Compound; Symmetry; Method; Calculated bandgap [eV]
Al₆As₃InSb₄; R3m, no. 160; r²SCAN; 0.33